| formula | symmetry | system | theory | remark | result |
|---|---|---|---|---|---|
| α-Al2O3 | R-3c, No. 167 | interstitial Fe atom (Fe_i), charge -1, spin 1/2, about C1 symmetry, nucleus: Al with 6 O at 1.73 to 2.02 Å, 4.49 Å from the atom with the most spin | DD-PBE0 on HSE06 geometries | this charge is never the stable one | ²⁷Al nuclear quadrupole coupling constant (NQCC) -12.3 MHz; integrated spin magnetization in the atom's Voronoi volume -0.004 electrons |
| wurtzite AlN | - | N-on-Al antisite defect (N_Al), charge +1, spin 1/2, about Cs symmetry, nucleus: Al with 4 N at 1.86 to 2.11 Å, 3.12 Å from the atom with the most spin | DFT-HSE06 | the sign means little, as η is near 1 | ²⁷Al nuclear quadrupole coupling constant (NQCC) 10.9 MHz; EFG asymmetry parameter η 0.97 |